We ran PBEsol+DMFT on P substituting for As in Y6MnAs2 [P31m] (1 in 6) and found that its largest persistent d-electron local moment in the paramagnet is 0.880 μ_B and its highest instantaneous on-site magnetic moment of the d electrons is 2.360 μ_B.